PET-OMAD-S (machine-learned potential) gives tetragonal ScBN2 in P4/mmm a compression modulus of 233 GPa.